{"formula": "molybdenum disilicide", "sg": "Fmmm, no. 69", "case": "neutral Mo on the Si site, Si-rich chemical potentials, 27 atoms per supercell, biaxial ε_∥ = +0.75% in (110)", "xc": "DFT-PBE", "E_form [eV]": 5.06}
{"formula": "Cd3Se2Te", "sg": "P3m1", "xc": "PET-OMat-S (machine-learned potential)", "average volume per atom [Å^3/atom]": 32.0}
{"formula": "Ge2Si", "sg": "Pmn21", "case": "Ga substituting for Ge (next to 3 Ge and 1 Si), 1 in 16", "xc": "DFT-PBEsol", "remark": "doubtful: it includes the strain energy of another functional's geometry", "substitution energy [eV]": 0.27}
{"formula": "Hg2MgSTe2(100) slab", "sg": "Imm2, no. 44", "case": "slab thickness = 6.7 Å", "xc": "DFT-PBE", "IP [eV]": 5.04}